Calculated properties

| Compound | Case | Theory | E_strained − E_unstrained [meV atom⁻¹] | Mean in-plane stress σ_∥ (positive = tensile) [GPa] |
|---|---|---|---|---|
| w-AsB | ε_biax = +1% in the (0001) plane | GFN1-xTB (tight binding) | 3.327 | 3.970 |